Simulation summary

Calculations on the Ni_Ir defect in Fe7Ir (P4/mmm, tetragonal) (1 in 4) with PBEsol+DMFT yield a largest long-lived d-shell local moment in the paramagnetic state of 2.004 μB and a highest instantaneous on-site magnetic moment of the d electrons of 2.449 μB.

With SOGGA, we obtain for MgCuHfO4 (Imma, orthorhombic) (remark: doubtful: it includes the strain energy of another functional's geometry) an E_form of -2.30 eV atom⁻¹.